Calculated properties

| crystal | system | functional | remark | in-plane surface stress τ in the direction of the 3.31 Å cell vector (positive in tension) [N/m] | surface stress ⊥ 3.31 Å cell edge (+ tensile, − compressive) [N/m] | magnitude of the surface stress f$_{xy}$ (x along the 3.31 Å cell edge) [N/m] |
|---|---|---|---|---|---|---|
| a free-standing (0001) film of 5 cation layers cut from layered hexagonal (P63/mmc) GaN | indexed on a 3.3 × 3.3 × 4.7 Å cell, bare | r2SCAN+rVV10 | not checked against measurements | 2.18 | 2.18 | 0.00 |